Computed values

[HSE] Zn₄S₃O (P6₃mc, hexagonal): alloy formation enthalpy from the P63mc parent compounds ZnO and ZnS = 52.72 meV atom⁻¹